DFT results

r2SCAN molecular dynamics run on rearranged form of bare monoclinic HfO2(001), then modified (O replaced by 2 Br: 2.8 per nm²), recoil ejection of HfBr2 from the surface, kick along the outward normal to the group HfBr2 as a whole with ligands that it shared with its neighbours, which has 3 Hf-O and 2 Br-Hf bonds to the surface and whose Hf lies 2.47 Å below the highest atom, 1.06 nm² cell at 0 K, one trajectory after a recoil of 11.77 eV, the departing fragment being the kicked atoms with any ligands that hung on them, less any that have broken away (remark: may be off, as the trajectory didn't conserve energy well) finished: highest inward force on the departing fragment = 5.80 eV/Å, rise of the departing fragment at the maximum attractive force = 0.98 Å